Computed values

Compound & Symmetry & System & Method & Remark & Result \\
\hline
bare, unpassivated NiSi(010) (space group No. 62, Pnma setting, b shortest) & - & Cl atom (in Cl3Nb; bonded to Nb, and to Ni of the surface) of reacted NbCl5 (split into Cl3Nb (on Ni and Si), Cl (on Si) and Cl (on Ni and Si)), adsorbed at an areal density of 0.89/nm² & r²SCAN on r²SCAN+rVV10 geometries & the thin slab distorts; the surface is metastable, as it has a lower form; other products may be lower & ground-state partial charge on Cl from Bader analysis -0.56 e; atoms-in-molecules (AIM) charge on Cl with the core vacancy present and its charge counted -0.02 e; adsorbate's uptake of Bader electrons in response to core ionisation (overstates the charge transfer) 0.73 \\
bare NiAl(110) & - & Cl atom (bonded to Nb, and to Al of the surface; one of 4 alike) of intact adsorbed NbCl5, coverage 1.08 per nm² & r²SCAN on r²SCAN+rVV10 geometries & - & ground-state partial charge on Cl from Bader analysis -0.74 e; atoms-in-molecules (AIM) charge on Cl with the core vacancy present and its charge counted -0.10 e; adsorbate's uptake of Bader electrons in response to core ionisation (overstates the charge transfer) 0.59 \\
β-Si3N4(0001) with 6.0 NH2 and 6.0 NH per nm² & - & Cl atom (in Cl5H5HfN3Si2; bonded to Si; Cl-Si 2.04 Å; one of 4 alike) of the adsorbed product of the step Hf-N-H* + Si2Cl6 → Hf-N-Si(SiCl3)Cl2* + HCl (earlier: HfCl4 binds at N-H and loses Cl as HCl, then NH3 replaces the grafted group's Cl with NH2, releasing HCl (three times); SiCl3 = trichlorosilyl), coverage 0.67 per nm² & r²SCAN on r²SCAN+rVV10 geometries & the product may have lower forms & ground-state partial charge on Cl from Bader analysis -0.73 e; atoms-in-molecules (AIM) charge on Cl with the core vacancy present and its charge counted 0.02 e; adsorbate's uptake of Bader electrons in response to core ionisation (overstates the charge transfer) 0.11; peak-to-peak variation of the initial-state chlorine 2p3/2 shift among like atoms 0.96 eV \\
bare monoclinic HfO2(-111) & - & Cl atom (bonded to Hf of the surface) of the adsorbed product of the step SiCl3* → SiCl2* + Cl* (earlier: Si2Cl6 dissociates at its bond to SiCl3; SiCl3 = trichlorosilyl), coverage 0.76 per nm² & r²SCAN on r²SCAN+rVV10 geometries & the product may have lower forms & ground-state partial charge on Cl from Bader analysis -0.70 e; atoms-in-molecules (AIM) charge on Cl with the core vacancy present and its charge counted 0.04 e; adsorbate's uptake of Bader electrons in response to core ionisation (overstates the charge transfer) 0.21 \\
pristine GaAs (110) facet & - & Cl atom (bonded to Ga of the surface) of reacted SiHCl3 (split into Cl2HSi (on As) and Cl (on Ga)), adsorbed at an areal density of 0.74/nm² & r²SCAN on r²SCAN+rVV10 geometries & other products may be lower & ground-state partial charge on Cl from Bader analysis -0.61 e; atoms-in-molecules (AIM) charge on Cl with the core vacancy present and its charge counted 0.06 e; adsorbate's uptake of Bader electrons in response to core ionisation (overstates the charge transfer) 0.24 \\
Si(100)-(2×1) with two H atoms per dimer, one at each end & - & Cl atom (in Cl4HMo; bonded to Mo; 5.1 Å above the adsorbate-free surface's top heavy atom) of reacted MoOCl4 (split into Cl4Mo (on H) and O (on Si)), adsorbed at an areal density of 0.85/nm² & r²SCAN on r²SCAN+rVV10 geometries & other products may be lower; less sure, as electrons probably drifted into a level that the hole pulls down & atoms-in-molecules (AIM) charge on Cl with the core vacancy present and its charge counted 0.10 e; adsorbate's uptake of Bader electrons in response to core ionisation (overstates the charge transfer) 0.22 \\
bare Co(0001) surface & - & Cl atom (bonded to 3 Co of the surface; one of 3 alike) of reacted PCl3 (split into P (on Co) and 3 × Cl (on Co)), adsorbed at an areal density of 1.19/nm² & r²SCAN on r²SCAN+rVV10 geometries & other products may be lower & ground-state partial charge on Cl from Bader analysis -0.53 e; atoms-in-molecules (AIM) charge on Cl with the core vacancy present and its charge counted -0.04 e; adsorbate's uptake of Bader electrons in response to core ionisation (overstates the charge transfer) 0.60; peak-to-peak variation of the initial-state chlorine 2p3/2 shift among like atoms 0.06 eV \\
TaN & #187 & V_N–Cl complex, Cl adjacent to 6 Ta and 8 N & r²SCAN & - & Bader charge on Cl -1.01 e; V$_{Bader}$(Cl) 13.0 Å^3 \\